* solid Mo(C8H10)(CO)3 (C8H10 has SMILES Cc1cccc(C)c1), molecular crystal, space group P21/m, Z = 2 in the primitive cell, hypothetical structure based on the Cr analogue: r2SCAN+rVV10//rev-vdW-DF2 (remark: the same calculation in rev-vdW-DF2 missed its lab check on differences between like compounds) E_sub (no ZPE or thermal corrections) 117.5 kJ mol⁻¹, molar sublimation enthalpy Δ_subH_m(298 K) 111.5 kJ mol⁻¹
* sublimation Al2(C6H9F3NO)2(Me)4(s) → Al2(C6H9F3NO)2(Me)4(g) (C6H9F3NO has SMILES CC(C)(C)N=C([O-])C(F)(F)F), disordered molecular crystal modeled as ordered, space group P21/c, 2 formula units in the primitive cell: PBE0-D4//rev-vdW-DF2 (remark: the same calculation in rev-vdW-DF2 missed its lab check on differences between like compounds) E_sub (no ZPE or thermal corrections) 101.6 kJ mol⁻¹, sublimation enthalpy at 298 K from the static energy with a −2RT correction 96.6 kJ mol⁻¹, D4 contribution to ΔE_sub (static) 121.7 kJ mol⁻¹
* solid C3H9Cl3N2Si (SMILES CN(C)N(C)[Si](Cl)(Cl)Cl), molecular crystal, space group P21/c, Z = 4 in the primitive cell: r2SCAN+rVV10//rev-vdW-DF2 (remark: the same calculation in rev-vdW-DF2 missed its lab check on differences between like compounds) E_sub (no ZPE or thermal corrections) 82.9 kJ mol⁻¹, molar sublimation enthalpy Δ_subH_m(298 K) 77.8 kJ mol⁻¹
* vaporization of solid PbBr₂ to PbBr₂(g), chain structure, space group Pnma, 4 formula units per primitive cell: PBE0-D4//rev-vdW-DF2 (remark: the same calculation in rev-vdW-DF2 missed its lab check on differences between like compounds) E_sub (no ZPE or thermal corrections) 191.4 kJ mol⁻¹, molar sublimation enthalpy Δ_subH_m(298 K) 186.6 kJ mol⁻¹, D4 contribution to ΔE_sub (static) 78.9 kJ mol⁻¹
* solid Co(C6H10)(C5H5) (C6H10 has SMILES C=CCCC=C), molecular crystal, space group Pc, 2 formula units per primitive cell, an ordered model of a disordered crystal: r2SCAN-D4//rev-vdW-DF2 (remark: the same calculation in rev-vdW-DF2 missed its lab check on differences between like compounds) E_sub (no ZPE or thermal corrections) 81.7 kJ mol⁻¹, sublimation enthalpy at 298 K from the static energy with a −2RT correction 76.7 kJ mol⁻¹, D4 contribution to ΔE_sub (static) 51.6 kJ mol⁻¹
* sublimation Ga2(NMe2)4(Me)2(s) → Ga2(NMe2)4(Me)2(g), disordered molecular crystal modeled as ordered, space group P21/c, 4 formula units in the primitive cell: r2SCAN-D4//rev-vdW-DF2 (remark: the same calculation in rev-vdW-DF2 missed its lab check on differences between like compounds) E_sub (no ZPE or thermal corrections) 103.3 kJ mol⁻¹, molar sublimation enthalpy Δ_subH_m(298 K) 99.7 kJ mol⁻¹, D4 contribution to ΔE_sub (static) 68.1 kJ mol⁻¹
* solid form of Ga(CH₅N)H₃ containing the CH₅N moiety (SMILES CN), molecular crystal, space group C2/c, Z = 4 in the primitive cell: PBE0-D4//rev-vdW-DF2 (remark: the same calculation in rev-vdW-DF2 missed its lab check on differences between like compounds) E_sub (no ZPE or thermal corrections) 86.4 kJ mol⁻¹, molar sublimation enthalpy Δ_subH_m(298 K) 81.2 kJ mol⁻¹, D4 contribution to ΔE_sub (static) 46.2 kJ mol⁻¹
* solid Mo(C5H4tBu)2Br2, molecular solid, space group P21212, 2 formula units in the primitive cell: rev-vdW-DF2 (remark: this method missed its lab check on differences between like compounds; this functional's sublimation energies depend on the pseudopotentials) E_sub (no ZPE or thermal corrections) 155.6 kJ mol⁻¹, molar sublimation enthalpy Δ_subH_m(298 K) 150.9 kJ mol⁻¹, negative of the intermolecular contribution to the lattice energy (−U_inter) 173.7 kJ mol⁻¹, intramolecular energy change on going from the crystal conformation to the relaxed gas-phase conformation -18.1 kJ mol⁻¹
* solid Hf(thd)3(NO3), disordered molecular crystal modeled as ordered, space group P1̄, 2 formula units in the primitive cell: r2SCAN+rVV10//rev-vdW-DF2 (remark: the same calculation in rev-vdW-DF2 missed its lab check on differences between like compounds) E_sub (no ZPE or thermal corrections) 179.5 kJ mol⁻¹, sublimation enthalpy at 298 K from the static energy with a −2RT correction 174.6 kJ mol⁻¹
* solid Al(C7H13N2)(Me)2 (C7H13N2 has SMILES CN=C(C)C=C(C)[N-]C), molecular crystal, space group Pmmn, 2 formula units per primitive cell: r2SCAN-D4//rev-vdW-DF2 (remark: the same calculation in rev-vdW-DF2 missed its lab check on differences between like compounds) E_sub (no ZPE or thermal corrections) 98.1 kJ mol⁻¹, molar sublimation enthalpy Δ_subH_m(298 K) 93.0 kJ mol⁻¹, D4 contribution to ΔE_sub (static) 54.6 kJ mol⁻¹
* the sublimation 1/2 Al2(NEt2)2(tBu)2H2(s) → AlC8H20N(g), molecular crystal, space group P21/c, 2 formula units per primitive cell, hypothetical packing copied from the Ga analogue: r2SCAN-D4//rev-vdW-DF2 (remark: the same calculation in rev-vdW-DF2 missed its lab check on differences between like compounds) E_sub (no ZPE or thermal corrections) 176.4 kJ mol⁻¹, sublimation enthalpy at 298 K from the static energy with a −2RT correction 171.5 kJ mol⁻¹
* Cr(C₆H₆)(CO)₃(s), molecular crystal, space group P21/m, Z = 2 in the primitive cell: r2SCAN-D4//rev-vdW-DF2 (remark: the same calculation in rev-vdW-DF2 missed its lab check on differences between like compounds) E_sub (no ZPE or thermal corrections) 101.0 kJ mol⁻¹, molar sublimation enthalpy Δ_subH_m(298 K) 94.6 kJ mol⁻¹, D4 contribution to ΔE_sub (static) 48.7 kJ mol⁻¹
* solid In(py)Br3, molecular lattice, primitive orthorhombic, sp. gr. Pbca, Z = 8: r2SCAN+rVV10//rev-vdW-DF2 (remark: the same calculation in rev-vdW-DF2 missed its lab check on differences between like compounds; the crystal's structure is less sure, from a coarse mesh) E_sub (no ZPE or thermal corrections) 121.0 kJ mol⁻¹, molar sublimation enthalpy Δ_subH_m(298 K) 115.6 kJ mol⁻¹
* sublimation Cu4(hmds)4(s) → Cu4(hmds)4(g), molecular crystal, space group P2/c, Z = 2 in the primitive cell: r2SCAN+rVV10//rev-vdW-DF2 (remark: the same calculation in rev-vdW-DF2 missed its lab check on differences between like compounds) E_sub (no ZPE or thermal corrections) 187.3 kJ mol⁻¹, sublimation enthalpy at 298 K from the static energy with a −2RT correction 182.4 kJ mol⁻¹
* solid Cu(hfac)2, molecular crystal, space group P1̄, Z = 1 in the primitive cell: r2SCAN-D4//rev-vdW-DF2 (remark: the same calculation in rev-vdW-DF2 missed its lab check on differences between like compounds) E_sub (no ZPE or thermal corrections) 120.4 kJ mol⁻¹, molar sublimation enthalpy Δ_subH_m(298 K) 114.6 kJ mol⁻¹, D4 contribution to ΔE_sub (static) 67.5 kJ mol⁻¹
* solid Hf(C15H27NSi)(C5H5)(Me) (C15H27NSi has SMILES Cc1c(C)c(C)[c-]([Si](C)(C)[N-]C(C)(C)C)c1C), molecular crystal, space group Pna21, 4 formula units per primitive cell, hypothetical packing copied from the Zr analogue, an ordered model of a disordered crystal: r2SCAN-D4//rev-vdW-DF2 (remark: the same calculation in rev-vdW-DF2 missed its lab check on differences between like compounds) E_sub (no ZPE or thermal corrections) 106.9 kJ mol⁻¹, sublimation enthalpy at 298 K from the static energy with a −2RT correction 102.0 kJ mol⁻¹, D4 contribution to ΔE_sub (static) 77.2 kJ mol⁻¹
* solid In(C17H30N3)(Me)2 (C17H30N3 has SMILES C1CCC(N=C([N-]C2CCCCC2)N2CCCC2)CC1), molecular crystal, space group Pbcn, 4 formula units per primitive cell, hypothetical packing copied from the Al analogue: rev-vdW-DF2 (remark: this method missed its lab check on differences between like compounds; the real compound may be bridged, and far less volatile; this functional's sublimation energies depend on the pseudopotentials) E_sub (no ZPE or thermal corrections) 149.9 kJ mol⁻¹, sublimation enthalpy at 298 K from the static energy with a −2RT correction 145.0 kJ mol⁻¹, negative of the intermolecular contribution to the lattice energy (−U_inter) 157.2 kJ mol⁻¹, intramolecular energy change on going from the crystal conformation to the relaxed gas-phase conformation -7.3 kJ mol⁻¹
* sublimation of 2 BiI₃(s) to Bi₂I₆(g), layered R3̄ structure, 2 f.u. per primitive cell: rev-vdW-DF2 (remark: this method missed its lab check on differences between like compounds; this functional's sublimation energies depend on the pseudopotentials) E_sub (no ZPE or thermal corrections) 251.9 kJ mol⁻¹, molar sublimation enthalpy Δ_subH_m(298 K) 247.1 kJ mol⁻¹
* sublimation Al2(C4H11N2)2(Me)4(s) → Al2(C4H11N2)2(Me)4(g) (C4H11N2 has SMILES CC(C)(C)N[NH-]), molecular crystal, space group Pca21, 4 formula units per primitive cell, hypothetical packing copied from the Ga analogue, an ordered model of a disordered crystal: r2SCAN-D4//rev-vdW-DF2 (remark: the same calculation in rev-vdW-DF2 missed its lab check on differences between like compounds) E_sub (no ZPE or thermal corrections) 108.2 kJ mol⁻¹, sublimation enthalpy at 298 K from the static energy with a −2RT correction 103.2 kJ mol⁻¹, D4 contribution to ΔE_sub (static) 72.4 kJ mol⁻¹
* solid Ru(C5H4Me)2, molecular crystal, space group P21/c, 4 formula units per primitive cell, hypothetical packing copied from the Fe analogue: rev-vdW-DF2 (remark: this method missed its lab check on differences between like compounds; this functional's sublimation energies depend on the pseudopotentials) E_sub (no ZPE or thermal corrections) 93.8 kJ mol⁻¹, molar sublimation enthalpy Δ_subH_m(298 K) 88.8 kJ mol⁻¹, negative of the intermolecular contribution to the lattice energy (−U_inter) 95.1 kJ mol⁻¹, intramolecular energy change on going from the crystal conformation to the relaxed gas-phase conformation -1.3 kJ mol⁻¹
* Ti(C₁₀H₁₉BN)Cl₃(s), molecular crystal, space group P21/c, Z = 4 in the primitive cell: r2SCAN-D4//rev-vdW-DF2 (remark: the same calculation in rev-vdW-DF2 missed its lab check on differences between like compounds) E_sub (no ZPE or thermal corrections) 102.6 kJ mol⁻¹, sublimation enthalpy at 298 K from the static energy with a −2RT correction 97.6 kJ mol⁻¹, D4 contribution to ΔE_sub (static) 60.2 kJ mol⁻¹
* solid W(C11H19N2)2(NtBu)2 (C11H19N2 has SMILES CC(C)(C)c1cc(C(C)(C)C)[n-]n1), molecular crystal, space group P21/c, Z = 4 in the primitive cell: rev-vdW-DF2 (remark: this method missed its lab check on differences between like compounds; this functional's sublimation energies depend on the pseudopotentials) E_sub (no ZPE or thermal corrections) 152.1 kJ mol⁻¹, sublimation enthalpy at 298 K from the static energy with a −2RT correction 147.2 kJ mol⁻¹, negative of the intermolecular contribution to the lattice energy (−U_inter) 157.7 kJ mol⁻¹, intramolecular energy change on going from the crystal conformation to the relaxed gas-phase conformation -5.6 kJ mol⁻¹
* solid Si3O3Cl6 (SMILES Cl[Si]1(Cl)O[Si](Cl)(Cl)O[Si](Cl)(Cl)O1), molecular crystal, space group P1̄, Z = 2 in the primitive cell: PBE0-D4//rev-vdW-DF2 (remark: the same calculation in rev-vdW-DF2 missed its lab check on differences between like compounds) E_sub (no ZPE or thermal corrections) 92.3 kJ mol⁻¹, molar sublimation enthalpy Δ_subH_m(298 K) 87.7 kJ mol⁻¹, D4 contribution to ΔE_sub (static) 107.9 kJ mol⁻¹
* solid Cu4(C9H18N3)2(hmds)2 (C9H18N3 has SMILES CCN(CC)C(=[N-])N1CCCC1), molecular crystal, space group P1̄, Z = 1 in the primitive cell: PBE0-D4//rev-vdW-DF2 (remark: the same calculation in rev-vdW-DF2 missed its lab check on differences between like compounds) E_sub (no ZPE or thermal corrections) 195.2 kJ mol⁻¹, sublimation enthalpy at 298 K from the static energy with a −2RT correction 190.3 kJ mol⁻¹, D4 contribution to ΔE_sub (static) 222.5 kJ mol⁻¹
* sublimation Al2(C6H12NO)2(Me)4(s) → Al2(C6H12NO)2(Me)4(g) (C6H12NO has SMILES CC([O-])=NC(C)(C)C), molecular crystal, space group C2: r2SCAN+rVV10//rev-vdW-DF2 (remark: the same calculation in rev-vdW-DF2 missed its lab check on differences between like compounds) E_sub (no ZPE or thermal corrections) 140.0 kJ mol⁻¹, molar sublimation enthalpy Δ_subH_m(298 K) 134.4 kJ mol⁻¹
* solid Gd(iPr-guan)3, molecular crystal, space group P1̄, Z = 2 in the primitive cell: r2SCAN+rVV10//rev-vdW-DF2 (remark: the same calculation in rev-vdW-DF2 missed its lab check on differences between like compounds) E_sub (no ZPE or thermal corrections) 159.4 kJ mol⁻¹, molar sublimation enthalpy Δ_subH_m(298 K) 156.1 kJ mol⁻¹
* solid Mo(C5H15N2Si)(NtBu)2Br (C5H15N2Si has SMILES CN(C)[N-][Si](C)(C)C), molecular crystal, space group P21/c, 4 formula units per primitive cell, hypothetical packing copied from the W analogue, an ordered model of a disordered crystal: r2SCAN-D4//rev-vdW-DF2 (remark: the same calculation in rev-vdW-DF2 missed its lab check on differences between like compounds) E_sub (no ZPE or thermal corrections) 102.2 kJ mol⁻¹, sublimation enthalpy at 298 K from the static energy with a −2RT correction 97.3 kJ mol⁻¹, D4 contribution to ΔE_sub (static) 68.9 kJ mol⁻¹
* solid Zr(C9H13)(C5H5)Cl2 (C9H13 has SMILES CCCCc1ccc[cH-]1), molecular crystal, space group Pna21, 4 formula units per primitive cell: r2SCAN-D4//rev-vdW-DF2 (remark: the same calculation in rev-vdW-DF2 missed its lab check on differences between like compounds) E_sub (no ZPE or thermal corrections) 111.0 kJ mol⁻¹, sublimation enthalpy at 298 K from the static energy with a −2RT correction 106.1 kJ mol⁻¹, D4 contribution to ΔE_sub (static) 62.1 kJ mol⁻¹
* solid Ta(C8H5F3NO)(OiPr)4 (C8H5F3NO has SMILES [O-]C(=Cc1ccccn1)C(F)(F)F), molecular crystal, space group P21/c, Z = 4 in the primitive cell, hypothetical structure based on the Nb analogue: r2SCAN+rVV10//rev-vdW-DF2 (remark: the same calculation in rev-vdW-DF2 missed its lab check on differences between like compounds) E_sub (no ZPE or thermal corrections) 148.5 kJ mol⁻¹, sublimation enthalpy at 298 K from the static energy with a −2RT correction 143.5 kJ mol⁻¹
* solid Ir(hfac)3, molecular crystal, space group P21/c, 4 formula units per primitive cell, hypothetical packing copied from the Cr analogue: r2SCAN-D4//rev-vdW-DF2 (remark: the same calculation in rev-vdW-DF2 missed its lab check on differences between like compounds) E_sub (no ZPE or thermal corrections) 125.0 kJ mol⁻¹, sublimation enthalpy at 298 K from the static energy with a −2RT correction 120.0 kJ mol⁻¹, D4 contribution to ΔE_sub (static) 79.6 kJ mol⁻¹
* sublimation 1/2 Zr2(acac)2(OiPr)6(s) → ZrC14H28O5(g), molecular crystal, space group P1̄, Z = 1 in the primitive cell: rev-vdW-DF2 (remark: this method missed its lab check on differences between like compounds; the volume may be wrong, to judge by measurements; this functional's sublimation energies depend on the pseudopotentials) E_sub (no ZPE or thermal corrections) 174.5 kJ mol⁻¹, molar sublimation enthalpy Δ_subH_m(298 K) 171.0 kJ mol⁻¹
* sublimation 1/2 Zn2(C9H18NS2)4(s) → ZnC18H36N2S4(g) (C9H18NS2 has SMILES CCCCN(CCCC)C(=S)[S-]), disordered molecular crystal modeled as ordered, space group P21/c, 4 formula units in the primitive cell: rev-vdW-DF2 (remark: this method missed its lab check on differences between like compounds; this functional's sublimation energies depend on the pseudopotentials) E_sub (no ZPE or thermal corrections) 193.7 kJ mol⁻¹, sublimation enthalpy at 298 K from the static energy with a −2RT correction 188.7 kJ mol⁻¹